Computed values

An interstitial Ta atom (Ta_{i}) in trigonal tellurium (P3121) was studied in hybrid DFT (HSE06) (remark: a lower state may be missing; a charge may not be stable; a further charge may be stable; this method missed its lab check), where its most positive thermodynamically stable charge state equals 3 e.